Calculated properties

MGGAC gives Al2WO6 in P-31m, No. 162 ((0001)-plane biaxial strain: -3.6%, cell clamped out of plane) a calculated min. direct gap of 3.721 eV.